Simulation summary

Task: estimate the r2SCAN result for Fe3Ge (Pmmn).
Answer: CIELAB lightness L* 78, colour parameter a* 0.00, yellowness (b*) 3 and CIE 1976 a,b chroma 3

Task: estimate the r2SCAN result for SrMgSn3 (I-4m2).
Answer: CIELAB lightness L* 81, colour parameter a* -3, yellowness (b*) -4 and CIE 1976 a,b chroma 5

Task: estimate the r2SCAN result for Mg2NiIn (P6_3/mmc).
Answer: CIELAB lightness L* 79, colour parameter a* 4, yellowness (b*) -5 and CIE 1976 a,b chroma 6

Q: What does r2SCAN give for Pd6Zn5As (Immm)?
A: The CIELAB lightness L* is 80, the colour parameter a* is 5, the yellowness (b*) is 10 and the CIE 1976 a,b chroma is 11.

Q: What does r2SCAN+U give for SrW4O12 (Im-3m)?
A: The CIELAB lightness L* is 29, the colour parameter a* is 59, the yellowness (b*) is -9 and the CIE 1976 a,b chroma is 59.

Q: What does r2SCAN give for Zr6CO (P-31c)?
A: The CIELAB lightness L* is 78, the colour parameter a* is -1, the yellowness (b*) is 4 and the CIE 1976 a,b chroma is 4.

Q: What does r2SCAN give for YScPtAu (F-43m)?
A: The CIELAB lightness L* is 70, the colour parameter a* is 5, the yellowness (b*) is 23 and the CIE 1976 a,b chroma is 24.

Task: estimate the r2SCAN result for Mg2Ag4Zn (Cmmm).
Answer: CIELAB lightness L* 89, colour parameter a* 5, yellowness (b*) 2 and CIE 1976 a,b chroma 6